DFT results

Formula	Space group	Case	Method	Result
wurtzite AlN	P63mc	S on N's site next to a vacancy of N, charge +1, spin 1/2, about C1 symmetry, nucleus: Al with 3 N at 1.87 to 1.89 Å, 3.12 Å from the atom with the most spin	PBEsol on HSE06 geometries	quadrupole coupling eQVzz/h of ²⁷Al 10.7 MHz; net spin on the atom (in its Voronoi cell) 0.147 electrons
alpha-aluminum oxide	R-3c, rhombohedral	Zn replacing Al complexed with C replacing O (Zn$_{Al}$–C$_{O}$), charge -1, spin 1, about C1 symmetry, nucleus: Al with 5 O at 1.86 to 1.99 Å and 1 C at 1.94 Å, 1.94 Å from the atom with the most spin	HSE06	quadrupole coupling eQVzz/h of ²⁷Al -9.25 MHz; field-gradient asymmetry η 0.24; net spin on the atom (in its Voronoi cell) 0.053 electrons; net s spin on the atom (in its PAW sphere) 0.007 electrons; net p spin on the atom (in its PAW sphere) 0.016 electrons; net d spin on the atom (in its PAW sphere) 0.013 electrons